an isolated pair of neutral Pd and Sn atoms, lowest electronic state found, classical scattering by the repulsive part of the potential, Sn striking Pd at rest, by laboratory energy by scalar-relativistic r2SCAN (remark: not checked against measurements) → nuclear stopping cross section at 212 eV 560 eV Å², nuclear stopping cross section at 635 eV 1100 eV Å², nuclear stopping cross section at 2115 eV 2040 eV Å², nuclear stopping cross section at 6346 eV 3360 eV Å²
isolated neutral Mn–Ge atom pair, lowest electronic state found, classical scattering by the repulsive part of the potential, Mn striking Ge at rest, by laboratory energy by scalar-relativistic r2SCAN (remark: not checked against measurements) → nuclear stopping cross section at 176 eV 314 eV Å², nuclear stopping cross section at 527 eV 579 eV Å², nuclear stopping cross section at 1756 eV 990 eV Å², nuclear stopping cross section at 5269 eV 1520 eV Å²
an isolated pair of neutral Cu and Pd atoms, lowest electronic state found, classical scattering by the repulsive part of the potential, Pd striking Cu at rest, by laboratory energy by scalar-relativistic r2SCAN (remark: not checked against measurements) → nuclear stopping cross section at 267 eV 510 eV Å², nuclear stopping cross section at 802 eV 970 eV Å², nuclear stopping cross section at 2675 eV 1780 eV Å², nuclear stopping cross section at 8024 eV 2930 eV Å²
isolated neutral Li–Cl atom pair, lowest electronic state found, classical scattering by the repulsive part of the potential, Cl striking Li at rest, by laboratory energy by scalar-relativistic r2SCAN (remark: not checked against measurements) → nuclear stopping cross section at 611 eV 250 eV Å², nuclear stopping cross section at 1832 eV 348 eV Å², nuclear stopping cross section at 6108 eV 434 eV Å², nuclear stopping cross section at 18324 eV 409 eV Å²